Computed values

1. the gas-phase reaction MgCp2(py) → MgCp2 + pyridine, py: pyridine: PBE0-D3(BJ) reactant Mg-N distance to the leaving group 2.209 angstrom, total Wiberg-Mayer bond order to the dissociating ligand 0.16, compliance-based force constant of the bond that breaks 56 N/m, Q_Bader(L), L = leaving ligand, reactant geometry -0.01 e, electronic dissociation energy to unrelaxed fragments 89 kJ/mol
2. gas-phase reaction Mg(NEtMe)2 → Mg(NEtMe) + NEtMe: PBE0-D3(BJ) reactant Mg-N distance to the leaving group 1.905 angstrom, total Wiberg-Mayer bond order to the dissociating ligand 0.38, compliance-based force constant of the bond that breaks 253 N/m, Q_Bader(L), L = leaving ligand, reactant geometry -0.84 e, electronic dissociation energy to unrelaxed fragments 285 kJ/mol
3. gas-phase reaction MgCp(NHtBu) → MgCp + NHtBu: PBE0-D3(BJ) reactant Mg-N distance to the leaving group 1.898 angstrom, total Wiberg-Mayer bond order to the dissociating ligand 0.45, compliance-based force constant of the bond that breaks 258 N/m, Q_Bader(L), L = leaving ligand, reactant geometry -0.84 e, electronic dissociation energy to unrelaxed fragments 316 kJ/mol